Calculated properties

rev-vdW-DF2 with spin-orbit coupling run on a bilayer of HfSSe (Se-Hf-S from the bottom) on ZrS2 in AbC AcB stacking, sites lettered from the bottom, anions in capitals, strained to a common lattice (remark: not checked against measurements) finished: valence band edge E_v at the zone centre relative to the vacuum above the top surface = -5.746 eV, fraction of the VBM state localized on layer 1 from the bottom = 0.00 %, fraction of the VBM state localized on layer 2 from the bottom = 100 %, CBM energy at the M point referenced to the top-surface vacuum level = -5.389 eV, projected weight of the lowest-energy conduction band state on layer 1 from the bottom = 99 %, projected weight of the lowest-energy conduction band state on layer 2 from the bottom = 1 %
rev-vdW-DF2 run on bilayer with ZrSe2 below and SnSSe above, AbC BaC stacking, SnSSe layered Se-Sn-S from the bottom, sites lettered from the bottom, anions in capitals, strained to a common lattice (remark: not checked against measurements) finished: E_v vs. top-surface vacuum level = -6.118 eV, E_CBM − E_vac (top side) = -5.815 eV
LDA run on parallel-stacked bilayer WSi2N4 (AbBcBbA BcCaCcB), under a vertical pressure of 4 GPa, sites lettered from the bottom, anions in capitals (remark: not checked against measurements) finished: E_v vs. top-surface vacuum level = -4.946 eV, E_CBM − E_vac (top side) = -3.247 eV
rev-vdW-DF2 with spin-orbit coupling run on bilayer of PtSSe (Se-Pt-S from the bottom) on H-MoTe2 in AbA BcA stacking, sites lettered from the bottom, anions in capitals, strained to a common lattice (remark: not checked against measurements) finished: valence-band maximum (VBM) energy referenced to the upper vacuum level, at a fraction 0.20 of the path from Γ to K = -5.975 eV, fraction of the VBM state localized on layer 1 from the bottom = 62 %, fraction of the VBM state localized on layer 2 from the bottom = 38 %, CBM energy at 0.73 of the distance from Γ to K, referenced to the top-surface vacuum level = -5.104 eV, projected weight of the lowest-energy conduction band state on layer 1 from the bottom = 21 %, projected weight of the lowest-energy conduction band state on layer 2 from the bottom = 79 %
rev-vdW-DF2 run on AcBbA BcCaB-stacked bilayer Al2Te3 (α-In2Se3 structure) with the tetrahedral sides facing each other, sites lettered from the bottom, anions in capitals (remark: not checked against measurements) finished: E_v vs. top-surface vacuum level = -5.702 eV, E_CBM − E_vac (top side) = -4.951 eV
LDA run on bilayer van der Waals heterostructure of MgCl2 on PtSe2 with parallel AbC BcA stacking, sites lettered from the bottom, anions in capitals, strained to a common lattice (remark: not checked against measurements) finished: E_v vs. top-surface vacuum level = -5.655 eV, E_CBM − E_vac (top side) = -4.315 eV